{"formula": "Pt2SnO6", "sg": "No. 12", "case": "+3% shear deformation between [001] and [010]", "xc": "HSE06+D3", "calculated smallest direct gap [eV]": 3.561, "energy relative to the unstrained cell [meV/atom]": 2.276, "shear stress [GPa]": 1.956}
{"formula": "ordered RbI1.5Br0.5", "sg": "No. 12", "xc": "GGA-PBEsol", "volume [Å³ per atom]": 54.7}
{"formula": "PbGeP2", "sg": "No. 122", "xc": "LAK", "onset of strong absorption (10 per μm) [eV]": 1.481, "reflectance at 589 nm [%]": 48.19, "refractive index at 589 nm": 4.774, "extinction coefficient at 589 nm": 1.876, "refractive index at 193 nm": 1.000, "extinction coefficient at 193 nm": 2.215}
{"formula": "rorisite (CaFCl)", "case": "+1.2% biaxial strain parallel to (001)", "xc": "GGA-PBEsol", "energy relative to the unstrained cell [meV/atom]": 1.172, "mean in-plane stress, positive in tension [GPa]": 0.939}
{"formula": "Sc3O", "sg": "P6322", "case": "+1.5% biaxial strain in the (0001) plane", "xc": "v2-sregTM", "density of states within about 0.2 eV of the Fermi level [states/eV per atom]": 1.372}
{"formula": "ordered Hf0.75Ti0.25S2", "case": "two-dimensional crystal, isotropic in-plane strain of +1.5%", "xc": "HSE06 hybrid DFT", "calculated smallest direct gap [eV]": 1.706, "energy relative to the unstrained cell [meV/atom]": 5.185, "mean in-plane stress, positive in tension [N/m]": 1.443}
{"formula": "RbInI4O12", "sg": "C2", "case": "+0.5% biaxial strain in the (001) plane", "xc": "r2SCAN meta-GGA", "volume [Å³ per atom]": 17.3}
{"formula": "Al3Ga3In2P8", "sg": "No. 156", "xc": "r2SCANh", "calculated band gap [eV]": 1.96}